First-principles data

MoFe2ScN (P4/mmm) by PBEsol (remark: not the ground state; without LO-TO splitting) => highest-frequency Γ mode without LO–TO splitting 546 1/cm